Computed values

[HSE06-D3(BJ)//r²SCAN+rVV10] silicon (100)-(2×1) with a single bromine on each dimer atom, etch step (*Si)2(*SiBr)SiBr + H(g) → Si-H-Si, with the radical bridging the two atoms whose bond has parted (H• breaking the Si-Si dimer bond), 1.18 nm² slab cell (remark: not checked against measurements): initial-state adsorption energy E_ads (negative values indicate binding) = -0.03 eV